| formula | space group | functional | remark | E_mix (ref. HgTe and BeTe, both F-43m) [meV atom⁻¹] |
|---|---|---|---|---|
| Be3HgTe4 | P-43m, No. 215 | DFT (r2SCAN) | doubtful: it includes the strain energy of another functional's geometry | 61.62 |